First-principles data

With r2SCAN+D3(BJ), we obtain for Hf2TaSe6 [R-3] an E_form of -1.30 eV per atom.